Relaxed structures from a DFT study of As on Ge's site at the perfect screw dislocation in Ge (Fd-3m)

They can include metastable forms and reference structures, such as a clean host or a free molecule. Learned potentials proposed many of the starting structures, and made any amorphous part.

The defect in the dipole's cell (AsGe575, net moment 1 μB), relaxed in r2SCAN:
576
Lattice="21.2816 -19.7002 2.0054 20.7081 19.7002 -2.014 0 0 16.0607" pbc="T T T"
Ge 30.174 10.253 -1.005
Ge 27.839 9.484 -0.775
Ge 13.867 6.903 -0.658
Ge 13.872 9.362 -0.72
Ge 25.521 6.211 -0.571
Ge 16.188 10.207 -0.581
Ge 23.174 10.289 -0.57
Ge 25.488 13.591 -0.607
Ge 18.552 6.141 -0.49
Ge 20.865 6.987 -0.481
Ge 20.857 9.446 -0.522
Ge 16.188 12.667 -0.546
Ge 23.167 12.75 -0.515
Ge 18.502 13.509 -0.47
Ge 18.583 3.684 -0.345
Ge 18.478 15.967 -0.331
Ge 20.784 16.823 -0.311
Ge 20.718 19.278 -0.055
Ge 16.448 0.38 -0.033
Ge 40.812 0.404 0.004
Ge 14.191 -0.475 0.053
Ge 5.839 0.471 0.084
Ge 30.07 0.562 0.284
Ge 25.748 -3.671 0.396
Ge 14.116 -2.939 0.377
Ge 5.715 2.92 0.371
Ge 36.076 3.625 0.396
Ge 33.762 2.757 0.522
Ge 28.058 -2.819 0.595
Ge 8.047 3.67 0.626
Ge 11.827 -6.295 0.748
Ge 11.836 -3.876 0.669
Ge 8.047 6.149 0.733
Ge 30.462 -6.973 0.884
Ge 31.352 6.967 0.878
Ge 30.464 -9.44 0.958
Ge 10.361 9.417 1.016
Ge 31.357 9.43 0.951
Ge 9.473 -6.986 1.085
Ge 10.361 6.951 1.094
Ge 32.777 -6.17 1.237
Ge 28.992 6.281 1.212
Ge 12.697 10.192 1.241
Ge 32.782 -3.69 1.349
Ge 29.006 3.855 1.292
Ge 26.677 10.291 1.285
Ge 26.675 12.759 1.347
Ge 7.065 -2.774 1.439
Ge 12.753 2.797 1.405
Ge 15.05 6.107 1.399
Ge 24.354 7.017 1.449
Ge 17.362 9.403 1.443
Ge 24.35 9.477 1.42
Ge 22.038 6.174 1.534
Ge 17.369 6.944 1.491
Ge 19.678 10.246 1.485
Ge 19.669 12.704 1.532
Ge 15.014 13.484 1.45
Ge 21.982 13.547 1.518
Ge 4.751 -3.641 1.564
Ge 35.112 -2.94 1.597
Ge 26.694 2.986 1.564
Ge 15.07 3.645 1.552
Ge 10.757 -0.567 1.675
Ge 19.755 2.859 1.698
Ge 22.059 3.714 1.673
Ge 21.951 16.004 1.665
Ge 34.981 -0.492 1.879
As 26.64 0.487 1.907
Ge 17.54 -0.454 2.036
Ge 24.354 -0.41 1.981
Ge 2.292 0.438 1.988
Ge 12.974 0.371 1.969
Ge 19.84 0.406 1.98
Ge 37.3 0.375 1.987
Ge 6.975 -0.34 2.115
Ge 20.04 -16.841 2.273
Ge 22.346 -15.986 2.295
Ge 22.235 -3.693 2.3
Ge 17.593 -2.911 2.277
Ge 24.555 -2.862 2.345
Ge 22.32 -13.528 2.433
Ge 19.958 -6.998 2.439
Ge 15.286 -3.757 2.386
Ge 37.257 2.823 2.353
Ge 4.544 3.739 2.385
Ge 17.658 -12.764 2.476
Ge 24.635 -12.688 2.511
Ge 17.65 -10.303 2.529
Ge 24.633 -10.228 2.545
Ge 19.968 -9.46 2.484
Ge 15.301 -6.214 2.525
Ge 22.274 -6.154 2.451
Ge 15.338 -13.607 2.568
Ge 26.957 -6.928 2.624
Ge 10.626 -2.892 2.616
Ge 12.985 -9.499 2.736
Ge 26.95 -9.385 2.688
Ge 12.988 -7.048 2.742
Ge 29.322 -3.669 2.715
Ge 32.552 3.642 2.657
Ge 29.295 -6.138 2.833
Ge 9.201 3.008 2.76
Ge 32.547 6.111 2.806
Ge 30.115 0.601 2.913
Ge 9.104 0.598 3.047
Ge 30.176 10.266 3.017
Ge 33.982 -7.055 3.242
Ge 8.3 -6.129 3.163
Ge 30.201 3.007 3.224
Ge 11.548 6.113 3.173
Ge 8.316 -3.655 3.284
Ge 11.552 3.643 3.317
Ge 27.847 7.021 3.286
Ge 13.865 9.398 3.303
Ge 27.845 9.482 3.271
Ge 31.627 -2.908 3.383
Ge 25.526 6.203 3.448
Ge 13.872 6.932 3.365
Ge 16.189 10.215 3.435
Ge 23.171 10.28 3.444
Ge 25.484 13.578 3.396
Ge 18.544 6.133 3.523
Ge 20.86 6.979 3.532
Ge 20.853 9.438 3.49
Ge 16.181 12.673 3.47
Ge 23.165 12.739 3.496
Ge 18.496 13.517 3.548
Ge 36.286 -3.758 3.6
Ge 3.546 -2.838 3.632
Ge 16.262 2.818 3.618
Ge 25.528 3.742 3.597
Ge 38.592 -2.912 3.7
Ge 23.224 2.899 3.704
Ge 18.573 3.673 3.668
Ge 18.472 15.977 3.689
Ge 20.777 16.827 3.71
Ge 38.535 -0.454 3.938
Ge 28.008 -0.355 3.883
Ge 3.38 -0.394 3.985
Ge 21.009 -0.424 4.011
Ge 16.31 0.372 3.989
Ge 23.295 0.448 3.996
Ge 33.96 0.369 4.013
Ge 40.836 0.402 3.99
Ge 20.694 19.28 3.989
Ge 13.99 -0.49 4.103
Ge 5.638 0.458 4.066
Ge 23.522 -16.809 4.275
Ge 18.862 -16.029 4.317
Ge 18.763 -3.732 4.301
Ge 21.069 -2.878 4.278
Ge 31.746 -0.582 4.311
Ge 18.791 -6.19 4.44
Ge 25.748 -3.65 4.426
Ge 14.113 -2.938 4.391
Ge 5.712 2.921 4.389
Ge 36.068 3.644 4.425
Ge 18.833 -13.569 4.462
Ge 25.808 -13.505 4.521
Ge 21.149 -12.723 4.452
Ge 21.14 -10.262 4.494
Ge 23.459 -9.421 4.537
Ge 16.476 -7.03 4.52
Ge 23.453 -6.958 4.486
Ge 14.168 -12.787 4.625
Ge 16.481 -9.489 4.553
Ge 25.774 -6.117 4.584
Ge 11.78 -3.688 4.646
Ge 28.066 -2.801 4.567
Ge 33.749 2.798 4.573
Ge 28.129 -12.689 4.696
Ge 14.165 -10.331 4.693
Ge 28.13 -10.232 4.712
Ge 11.782 -6.167 4.75
Ge 7.991 3.859 4.683
Ge 8.002 6.278 4.765
Ge 30.469 -6.995 4.908
Ge 31.36 6.953 4.884
Ge 30.46 -9.453 4.974
Ge 10.366 9.424 5.034
Ge 31.357 9.419 4.961
Ge 9.467 -6.968 5.111
Ge 10.357 6.965 5.105
Ge 32.824 -6.302 5.238
Ge 29.045 6.153 5.243
Ge 32.843 -3.882 5.326
Ge 12.694 10.209 5.288
Ge 26.659 10.315 5.298
Ge 7.075 -2.816 5.42
Ge 29.044 3.674 5.353
Ge 15.049 6.091 5.412
Ge 24.345 9.471 5.434
Ge 26.658 12.771 5.366
Ge 12.763 2.759 5.453
Ge 22.032 6.174 5.548
Ge 17.368 6.938 5.508
Ge 24.348 7.01 5.465
Ge 17.362 9.4 5.457
Ge 19.681 10.244 5.498
Ge 19.673 12.704 5.542
Ge 15.017 13.484 5.476
Ge 21.99 13.551 5.53
Ge 4.756 -3.662 5.564
Ge 35.118 -2.942 5.611
Ge 26.712 2.926 5.6
Ge 15.079 3.623 5.571
Ge 9.073 0.551 5.69
Ge 19.75 2.859 5.71
Ge 22.053 3.717 5.69
Ge 21.962 16.011 5.676
Ge 35.183 -0.479 5.925
Ge 26.819 0.482 5.89
Ge 17.54 -0.457 5.998
Ge 6.858 -0.388 5.98
Ge 24.51 -0.397 6.005
Ge 19.824 0.405 5.965
Ge 37.441 0.376 6.008
Ge 12.857 0.327 6.134
Ge 2.287 0.435 6.056
Ge 20.047 -16.845 6.283
Ge 22.352 -15.996 6.306
Ge 22.245 -3.692 6.321
Ge 17.587 -2.911 6.283
Ge 22.327 -13.536 6.446
Ge 15.283 -3.761 6.404
Ge 24.557 -2.844 6.373
Ge 37.278 2.82 6.358
Ge 4.54 3.739 6.398
Ge 17.659 -12.756 6.495
Ge 24.641 -12.694 6.526
Ge 17.651 -10.296 6.546
Ge 19.969 -9.455 6.502
Ge 19.96 -6.996 6.459
Ge 15.302 -6.218 6.532
Ge 22.276 -6.152 6.468
Ge 15.34 -13.595 6.596
Ge 24.633 -10.236 6.56
Ge 26.953 -6.956 6.634
Ge 9.202 2.875 6.627
Ge 12.98 -9.496 6.72
Ge 26.958 -9.421 6.696
Ge 12.979 -7.036 6.706
Ge 29.289 -3.681 6.696
Ge 32.51 3.639 6.707
Ge 29.279 -6.147 6.842
Ge 10.627 -3.021 6.779
Ge 32.526 6.114 6.832
Ge 31.722 -0.622 6.958
Ge 30.174 10.253 7.026
Ge 10.727 -0.612 7.064
Ge 8.279 -6.126 7.189
Ge 31.633 -3.033 7.249
Ge 11.528 6.107 7.181
Ge 27.836 7.031 7.249
Ge 33.978 -7.035 7.31
Ge 8.276 -3.657 7.332
Ge 11.511 3.635 7.301
Ge 13.873 9.361 7.311
Ge 27.839 9.482 7.255
Ge 30.201 2.877 7.381
Ge 13.867 6.903 7.374
Ge 25.488 13.591 7.423
Ge 18.553 6.14 7.54
Ge 25.523 6.199 7.462
Ge 20.867 6.985 7.55
Ge 20.857 9.445 7.507
Ge 16.189 10.207 7.45
Ge 23.175 10.287 7.459
Ge 16.188 12.667 7.485
Ge 23.167 12.748 7.514
Ge 36.284 -3.759 7.614
Ge 3.567 -2.841 7.638
Ge 16.28 2.826 7.644
Ge 25.53 3.743 7.602
Ge 18.502 13.509 7.561
Ge 38.586 -2.91 7.727
Ge 23.225 2.894 7.711
Ge 18.584 3.682 7.687
Ge 18.479 15.968 7.701
Ge 20.784 16.823 7.72
Ge 33.852 0.322 7.879
Ge 38.53 -0.456 8.005
Ge 3.52 -0.393 8.007
Ge 20.979 -0.423 8.006
Ge 27.856 -0.396 8.016
Ge 16.451 0.38 7.995
Ge 23.278 0.438 7.954
Ge 40.812 0.404 8.033
Ge 20.717 19.278 7.975
Ge 14.192 -0.474 8.082
Ge 5.838 0.471 8.115
Ge 23.515 -16.807 8.301
Ge 18.873 -16.022 8.327
Ge 18.755 -3.727 8.313
Ge 21.06 -2.877 8.289
Ge 30.067 0.551 8.319
Ge 25.755 -3.667 8.439
Ge 14.116 -2.938 8.406
Ge 5.714 2.92 8.402
Ge 36.074 3.625 8.427
Ge 18.841 -13.565 8.473
Ge 25.81 -13.503 8.546
Ge 21.154 -12.722 8.462
Ge 21.143 -10.264 8.507
Ge 16.466 -7.031 8.537
Ge 23.452 -6.964 8.501
Ge 18.781 -6.187 8.455
Ge 14.15 -12.774 8.645
Ge 16.474 -9.49 8.57
Ge 23.46 -9.423 8.551
Ge 25.771 -6.128 8.596
Ge 28.073 -2.821 8.595
Ge 33.761 2.757 8.553
Ge 14.147 -10.306 8.707
Ge 11.836 -3.875 8.699
Ge 8.047 3.67 8.657
Ge 28.123 -12.667 8.764
Ge 28.127 -10.213 8.758
Ge 11.827 -6.295 8.778
Ge 8.047 6.149 8.764
Ge 30.466 -6.98 8.918
Ge 31.353 6.972 8.909
Ge 30.465 -9.444 8.992
Ge 10.361 9.418 9.049
Ge 31.36 9.433 8.982
Ge 9.474 -6.986 9.115
Ge 10.361 6.952 9.127
Ge 28.999 6.28 9.243
Ge 32.779 -6.172 9.269
Ge 28.986 3.861 9.323
Ge 12.697 10.192 9.273
Ge 26.677 10.292 9.314
Ge 32.786 -3.692 9.38
Ge 12.754 2.796 9.436
Ge 15.051 6.106 9.43
Ge 24.35 9.477 9.449
Ge 26.676 12.76 9.377
Ge 7.065 -2.775 9.47
Ge 17.37 6.944 9.522
Ge 24.354 7.018 9.478
Ge 17.363 9.403 9.474
Ge 19.679 10.246 9.515
Ge 15.013 13.483 9.482
Ge 21.983 13.547 9.548
Ge 4.751 -3.641 9.594
Ge 35.115 -2.94 9.629
Ge 26.707 2.924 9.606
Ge 15.071 3.644 9.582
Ge 22.04 6.172 9.564
Ge 19.669 12.704 9.562
Ge 10.759 -0.567 9.706
Ge 19.757 2.859 9.729
Ge 22.062 3.712 9.703
Ge 21.951 16.004 9.695
Ge 34.987 -0.493 9.909
Ge 26.631 0.462 9.929
Ge 24.376 -0.4 10.018
Ge 2.292 0.438 10.018
Ge 12.976 0.371 10
Ge 19.839 0.405 10.009
Ge 37.304 0.375 10.018
Ge 17.54 -0.454 10.065
Ge 6.976 -0.34 10.145
Ge 20.041 -16.84 10.304
Ge 22.346 -15.985 10.325
Ge 22.235 -3.701 10.331
Ge 17.593 -2.911 10.307
Ge 15.286 -3.756 10.416
Ge 24.54 -2.847 10.372
Ge 37.258 2.824 10.383
Ge 4.545 3.74 10.416
Ge 22.321 -13.527 10.464
Ge 17.657 -12.766 10.507
Ge 24.636 -12.687 10.541
Ge 19.966 -9.462 10.514
Ge 19.954 -7.003 10.47
Ge 22.268 -6.159 10.48
Ge 15.337 -13.607 10.599
Ge 17.648 -10.305 10.559
Ge 24.634 -10.226 10.575
Ge 15.301 -6.213 10.555
Ge 10.626 -2.892 10.646
Ge 26.951 -9.382 10.718
Ge 26.957 -6.923 10.654
Ge 29.314 -3.654 10.735
Ge 32.549 3.641 10.688
Ge 12.986 -9.497 10.766
Ge 12.989 -7.046 10.772
Ge 9.202 3.008 10.79
Ge 32.547 6.11 10.835
Ge 29.294 -6.127 10.858
Ge 30.094 0.595 10.962
Ge 30.176 10.268 11.047
Ge 9.105 0.598 11.077
Ge 8.3 -6.129 11.194
Ge 30.197 3.004 11.242
Ge 11.549 6.112 11.203
Ge 33.982 -7.054 11.274
Ge 8.316 -3.654 11.314
Ge 11.552 3.642 11.347
Ge 27.844 7.024 11.312
Ge 13.865 9.398 11.333
Ge 27.846 9.483 11.301
Ge 31.623 -2.899 11.406
Ge 13.872 6.932 11.396
Ge 25.484 13.578 11.426
Ge 25.521 6.21 11.481
Ge 20.854 9.439 11.519
Ge 16.19 10.215 11.466
Ge 23.171 10.281 11.473
Ge 16.182 12.673 11.5
Ge 23.165 12.74 11.526
Ge 36.286 -3.759 11.632
Ge 16.263 2.818 11.648
Ge 25.532 3.754 11.601
Ge 18.545 6.132 11.553
Ge 20.86 6.98 11.56
Ge 18.496 13.517 11.578
Ge 38.592 -2.912 11.732
Ge 3.546 -2.837 11.662
Ge 23.232 2.896 11.731
Ge 18.572 3.673 11.697
Ge 18.473 15.977 11.72
Ge 20.778 16.827 11.74
Ge 27.963 -0.348 11.886
Ge 38.535 -0.454 11.969
Ge 3.38 -0.393 12.015
Ge 21.001 -0.422 12.046
Ge 16.312 0.372 12.02
Ge 23.281 0.442 12.008
Ge 33.966 0.369 12.043
Ge 40.836 0.402 12.021
Ge 20.695 19.28 12.019
Ge 13.993 -0.491 12.135
Ge 5.638 0.459 12.096
Ge 23.522 -16.808 12.305
Ge 18.863 -16.028 12.347
Ge 18.761 -3.733 12.331
Ge 21.066 -2.877 12.305
Ge 31.751 -0.571 12.331
Ge 25.744 -3.643 12.445
Ge 14.114 -2.939 12.422
Ge 5.713 2.922 12.419
Ge 18.834 -13.568 12.492
Ge 21.15 -12.722 12.482
Ge 21.141 -10.261 12.524
Ge 23.453 -6.957 12.514
Ge 18.789 -6.191 12.47
Ge 36.069 3.645 12.455
Ge 25.808 -13.503 12.552
Ge 16.48 -9.49 12.583
Ge 23.46 -9.419 12.567
Ge 16.475 -7.03 12.55
Ge 25.772 -6.111 12.612
Ge 28.057 -2.774 12.582
Ge 33.752 2.797 12.599
Ge 14.167 -12.787 12.655
Ge 28.129 -12.687 12.726
Ge 14.165 -10.332 12.723
Ge 28.13 -10.229 12.741
Ge 11.78 -3.688 12.676
Ge 7.992 3.859 12.712
Ge 11.782 -6.167 12.78
Ge 8.002 6.279 12.794
Ge 30.464 -6.98 12.939
Ge 31.36 6.954 12.912
Ge 30.457 -9.443 13.004
Ge 31.357 9.42 12.99
Ge 9.467 -6.966 13.141
Ge 10.357 6.967 13.133
Ge 10.365 9.428 13.062
Ge 32.821 -6.297 13.268
Ge 29.044 6.156 13.268
Ge 12.693 10.211 13.317
Ge 26.659 10.317 13.328
Ge 32.832 -3.877 13.353
Ge 29.042 3.678 13.37
Ge 15.049 6.09 13.442
Ge 26.658 12.772 13.397
Ge 7.075 -2.816 13.451
Ge 12.764 2.757 13.482
Ge 17.368 6.938 13.537
Ge 24.344 7.019 13.493
Ge 17.363 9.4 13.487
Ge 24.343 9.478 13.466
Ge 19.681 10.244 13.528
Ge 15.015 13.484 13.506
Ge 4.757 -3.661 13.595
Ge 35.111 -2.942 13.641
Ge 26.707 2.937 13.608
Ge 15.079 3.623 13.601
Ge 22.031 6.178 13.578
Ge 19.674 12.705 13.572
Ge 21.99 13.551 13.56
Ge 9.074 0.551 13.719
Ge 19.748 2.86 13.74
Ge 22.051 3.719 13.708
Ge 21.962 16.011 13.706
Ge 26.808 0.494 13.902
Ge 17.539 -0.457 14.034
Ge 35.183 -0.48 13.958
Ge 6.858 -0.388 14.01
Ge 24.505 -0.396 14.017
Ge 19.822 0.406 13.998
Ge 37.441 0.375 14.04
Ge 2.288 0.435 14.086
Ge 12.857 0.325 14.164
Ge 20.047 -16.845 14.314
Ge 22.353 -15.995 14.336
Ge 22.242 -3.691 14.348
Ge 17.587 -2.911 14.313
Ge 15.283 -3.762 14.435
Ge 24.553 -2.842 14.394
Ge 37.278 2.82 14.388
Ge 4.541 3.739 14.429
Ge 22.328 -13.535 14.477
Ge 17.659 -12.756 14.525
Ge 19.969 -9.455 14.532
Ge 19.959 -6.996 14.489
Ge 22.275 -6.151 14.497
Ge 15.341 -13.595 14.626
Ge 24.642 -12.692 14.557
Ge 17.651 -10.296 14.576
Ge 24.633 -10.233 14.59
Ge 15.301 -6.219 14.563
Ge 12.98 -9.496 14.75
Ge 26.959 -9.419 14.725
Ge 12.979 -7.036 14.736
Ge 26.951 -6.952 14.66
Ge 29.268 -3.648 14.728
Ge 9.203 2.875 14.657
Ge 32.516 3.639 14.733
Ge 10.627 -3.021 14.809
Ge 29.27 -6.124 14.872
Ge 32.526 6.114 14.859
Ge 31.717 -0.621 14.974
Ge 10.727 -0.612 15.093
Ge 8.279 -6.126 15.219
Ge 11.528 6.107 15.209
Ge 33.976 -7.032 15.34
Ge 31.623 -3.029 15.28
Ge 11.512 3.634 15.329
Ge 27.836 7.033 15.275
Ge 8.277 -3.657 15.363
Ge 30.203 2.882 15.396
Ge 36.28 -3.759 15.643
Ge 25.516 3.752 15.6
Ge 3.568 -2.841 15.668
Ge 16.28 2.826 15.674
Ge 23.215 2.904 15.736
Ge 38.583 -2.91 15.756
Ge 33.845 0.324 15.908
Ge 38.529 -0.457 16.037
Ge 3.52 -0.393 16.037
Ge 20.982 -0.423 16.042
Ge 27.86 -0.4 16.026
Ge 23.284 0.447 15.963
Ge 23.515 -16.807 16.331
Ge 18.754 -3.727 16.344
Ge 21.061 -2.876 16.317
Ge 18.874 -16.022 16.358
Ge 18.841 -13.565 16.504
Ge 21.154 -12.722 16.493
Ge 21.143 -10.263 16.537
Ge 23.451 -6.963 16.53
Ge 18.782 -6.187 16.485
Ge 25.81 -13.503 16.576
Ge 16.474 -9.49 16.6
Ge 23.46 -9.423 16.582
Ge 16.466 -7.03 16.567
Ge 25.772 -6.133 16.626
Ge 14.151 -12.774 16.675
Ge 14.147 -10.306 16.737
Ge 28.123 -12.666 16.793
Ge 28.127 -10.213 16.787
